{"compound": "bare Ir(111)", "system": "surface Ir atom (bonded to H and 9 Ir, and to C and B of the adsorbate; 0.1 Å above the adsorbate-free surface's top heavy atom) beside reacted BMe3 (split into C2H6B (on Ir) and CH3 (on Ir)), coverage 0.98 per nm²", "method": "RPBE ΔSCF on r²SCAN+rVV10 geometries", "remark": "its lab check passed, but had no case like this; other products may be lower", "core-level Ir 4f7/2 binding energy (from the Fermi level, calibrated to one measured line) [eV]": 60.66, "core-level Ir 4f7/2 binding-energy shift (relative to the substrate's own line) [eV]": -0.15}